We ran r2SCAN+rVV10 on a C atom (in C6H6N; bonded to 2 C and N) of the adsorbed product of the step OH* + aniline → NHPh* + H2O on amorphous SiO2 with 4.1 OH per nm² (coverage 0.69 per nm²) (remark: one small patch, and a learned potential made the glass; the surface is metastable, as it has a lower form; the product may have lower forms) and found that its r(C-C) is 1.40 angstrom, its internuclear distance of the carbon-nitrogen bond is 1.40 angstrom and its vertical offset Δz from the highest non-H atom of the pre-adsorption surface is 0.1 angstrom.
When a Zn atom (bonded to 4 O; 3.50 Å from the defect) at an O vacancy holding one H (charge +1; as H on metal; the missing O was bonded to 2 In and 1 Zn; nearest metals Zn at 1.9 Å, In at 2.1 Å, In at 2.3 Å, Ga at 3.2 Å and Ga at 3.3 Å) in a-InGaZnO4 model prepared by cooling at 270 K/ps is calculated with DFT-r2SCAN (remark: such values missed their lab check; a learned potential made the glass), the ⁶⁷Zn quadrupolar coupling constant C_Q is 31.3 MHz and the ηQ is 0.28.
When the recoil ejection of Hf from the surface of fluorinated monoclinic HfO2(001), with 7.6 bridging F per nm² (kick along the outward normal to the Hf atom, which has 4 Hf-O and 2 Hf-F bonds to the surface and lies 1.13 Å below the highest atom, 1.06 nm² cell at 0 K) is calculated with RPBE on r2SCAN geometries (remark: not checked against measurements), the unrelaxed removal energy of neutral Hf (all atoms fixed) is 22.88 eV.
When Mo(CH2CHCH2)4 adsorbed on Mo(110) is calculated with rev-vdW-DF2 (remark: this method missed its lab check on binding energies), the adsorption Gibbs free energy ΔG_ads(T, p) at T = 200 °C and p = 10 Pa, harmonic approximation is -1.49 eV, the adsorption Gibbs free energy ΔG_ads(T, p) at T = 300 °C and p = 10 Pa, harmonic approximation is -1.23 eV and the adsorption Gibbs free energy ΔG_ads(T, p) at T = 400 °C and p = 10 Pa, harmonic approximation is -0.97 eV.
When Ge on Si's site next to interstitial N in diamond cubic Si [Fd-3m] (charge +1, Cs symmetry, local vibrational mode: the highest of 2, mainly a stretch of Si-N) is calculated with DFT-r2SCAN, the fraction of the mode's kinetic energy localized on the defect's N atom is 0.71, the squared amplitude of the normalized mass-weighted eigenvector on a Si atom 1.70 Å from the defect N is 0.27 and the displacement angle θ relative to ⟨100⟩ (defect N) is 17 °.
We ran r2SCAN + Landauer transport on cobalt at the Σ7 twist grain boundary on the (0001) plane of hcp ruthenium (substituting for Ru, 2.26 solute atoms per nm²) (remark: this method missed its lab check on pure metals' clean boundaries; what a magnetic solute adds depends strongly on the functional; the functionals differ on the solute's moment; may not be converged) and found that its spin-resolved specific resistance (spin up) is 1.31 fΩ m² and its RA_↓ is 1.26 fΩ m².
We ran PBEsol on rescaled r2SCAN geometries on the B_i–P_Cu defect pair in Cu [Fm-3m] (108-site supercell, 3.40 Å apart, sharing 3 host neighbours, B beside 6 Cu) (remark: not checked against measurements; the lone B has another site of nearly the same energy) and found that its Eb (positive if bound) is -0.106 eV.